- InGaZnO$_{4}$ (amorphous, low density, 5.24 g/cm³), O atom (neighbours Zn at 1.93 Å (which has 4 O), In at 2.10 Å (6 O), Zn at 2.11 Å (5 O), In at 2.16 Å (5 O)), defect-free, quenched sample 2, 1 eV broadening, energy scale calibrated to ZnO's measured peak: LAK with a full core hole on r²SCAN geometries (remark: not checked against measurements; a learned potential made the glass) O K-edge σ$_{abs}$ at peak 1 of 2 0.98 Mb, cross section at the 2nd of 2 maxima in the O K-edge NEXAFS 0.87 Mb